DFT results

| formula | system | functional | remark | total spin magnetisation in charge state +2 [Bohr magnetons] | nearest-neighbour distance of the O atom (O–Si), q = +2 [angstrom] | IAO charge on the oxygen atom (q = +2) [e] |
|---|---|---|---|---|---|---|
| O substituting for C close to the interface of SiO₂ with the polar 4H-SiC surfaces | 6.2 Å into the 4H-SiC from interface 2, the C face, (000-1), of 4H-SiC against SiO2, at a site bonded to 4 Si | HSE06 | one site in one model | 0.00 | 1.981 | -0.74 |